formula & symmetry & case & method & result \\
\hline
TaWMo$_2$N$_4$ & No. 164 & neutral Ta vacancy defect (v$_{\mathrm{Ta}}$), supercell size: 32 atoms & r2SCAN+D3(BJ) & density of states within about 0.4 eV of the Fermi energy 0.363 states/eV per atom \\
Nb$_4$CoAs & No. 124 & - & r2SCAN+rVV10 & density of states within about 0.4 eV of the Fermi energy 0.738 states/eV per atom \\
Pd$_6$InSb & No. 187 & neutral Sb on the Pd site (Sb$_{\mathrm{Pd}}$) (site 2 of 2), 24-atom cell, chemical potentials of the pure elements & r2SCAN & E$_f$ 0.76 eV \\
Heusler YCu$_2$In & No. 225 & - & r2SCAN & density of states within about 0.2 eV of the Fermi energy 0.330 states/eV per atom; mean Fermi velocity ⟨v$_F$⟩ 7.202 10⁵ m/s \\